Computed values

Calculations on CsC₈Te (P2₁/c) with r2SCAN+rVV10 yield a ρ of 3.03 g/cm^3, an E_hull (compound itself excluded from the hull) of 57 meV per atom, an E_coh of 6.66 eV/atom and a N(EF) of 0.15 per eV per atom.
Calculations on Ti₃TaN₄ (I4/mmm) with DFT (r2SCAN) yield a bulk elastic modulus of 312 GPa.
Calculations on Bi₁₇Se₂ (R3̄m) with r2SCAN+rVV10 yield an E_f of -0.06 eV/atom.
With hybrid DFT (HSE06), we obtain for In3W4Se11 (P3) a calculated VBM–CBM gap of 0.69 eV.
With DFT (r2SCAN), we obtain for La₄Pd₂ThTe₈ (I4̄) a r2SCAN electronic dielectric constant of 11.70.
Calculations on TiGe2O6 (P321) with hybrid DFT (HSE06) yield a calculated VBM–CBM gap of 4.23 eV.
With DFT (r2SCAN), we obtain for InTaN₂ (Pbca) an E_f of -0.63 eV/atom.
With DFT (r2SCAN), we obtain for Rb₂Ti₂O₅ (P4/nmm) a ρ of 3.89 g/cm^3 and an E_coh of 5.59 eV/atom.
Calculations on CuGa₂Si₄O₁₂ (P2₁) with r2SCAN+U+rVV10 yield a ρ of 3.85 g/cm^3 and an E_hull (compound itself excluded from the hull) of 40 meV per atom.
Calculations on Cs2La3Ga5Si4 (C2/m) with r2SCAN+rVV10 yield an average volume per atom of 32.2 Å³ per atom.
Calculations on BaScIr (P4/nmm) with DFT (r2SCAN) yield a net magnetization of 0.00 Bohr magnetons per atom.
With the study of adsorption in HSE06+D4 (starting from r2SCAN's structures), we obtain for the Cu₂SiSe₂S (0 1 0) surface (Cc) (slab: large) (remark: at this coverage) an E_ads(H) from HSE06+D4 of 0.15 eV.
Calculations on the CuV₂O₆ (0 0 1) surface (P1̄) with r2SCAN+U yield a surface energy per unit area of 0.63 J/m².
Calculations on the Ru₂ZnSn (3 1 1) surface (Fm3̄m) with DFT (PBEsol) yield a surface energy per unit area of 1.89 J/m².
Calculations on Lu₃Bi₁₃O₂₄ (R3) with DFT (r2SCAN) yield an average volume per atom of 17.1 Å³ per atom.
With DFT (r2SCAN), we obtain for NaTa12Nb4W5Te2 (P4/mmm) a ρ of 14.11 g/cm^3, an E_hull (compound itself excluded from the hull) of 65 meV per atom, an E_coh of 7.06 eV/atom and a N(EF) of 0.84 per eV per atom.